First-principles data

rev-vdW-DF2 on r2SCAN+rVV10 geometries gives the reaction Si-Si + CH3OH → Si-OCH3 + H-Si of one molecule with one Si-Si bond in amorphous Si40C44H60 (SiC:H, [H] = 42 at.%) (selected Si–Si bond, r = 2.39 Å, low TS energy, attacked Si bound to 2 C and 2 Si, leaving Si bound to 1 H, 2 C and 1 Si at 98°, 116° and 116° to the bond) (remark: not checked against measurements; the glass is a bond-switching model) an initial-state energy (molecule next to the bond) referenced to the free gas and the bare glass of 0.35 eV.
r2SCAN+rVV10 gives the reaction Si-O + CH3OH → Si-OCH3 + H-O of one molecule with one Si-O bond in OSG (SiCOH) with one methyl group per three Si atoms (modeled as Si30C10O55H30) (one bond selected for low E_TS, r = 1.63 Å, CN(attacked Si) = 4 O, CN(leaving O) = 2 Si, θ(Si–O–Si) = 126°) (remark: not checked against measurements; the glass is a bond-switching model) an initial-state energy (molecule next to the bond) referenced to the free gas and the bare glass of -0.59 eV.
PBE0-D3(BJ) on r2SCAN+rVV10 geometries gives the reaction Si-O + H2 → Si-H + H-O of one molecule with one Si-O bond in amorphous SiO2 of low density (at one 1.64 Å bond picked for a low product, with the attacked Si bonded to 4 O, and the leaving O to 2 Si at an angle of 134° to the bond) (remark: not checked against measurements; the glass is a bond-switching model) an initial-state energy (molecule next to the bond) referenced to the free gas and the bare glass of -0.13 eV.
r2SCAN on r2SCAN+rVV10 geometries predicts that the reaction Si-H + HBr → Si-Br + H2 of one molecule with one Si-H bond in hydrogenated amorphous silicon, with 10% H (modelled as H12Si108) (at one 1.5 Å bond picked for a low product, with the attacked Si bonded to 1 H and 3 Si, and the leaving H to 1 Si) (remark: not checked against measurements; a learned potential made the glass; some cells of the glass have a lower form) has an initial-state energy (molecule next to the bond) referenced to the free gas and the bare glass of 0.61 eV.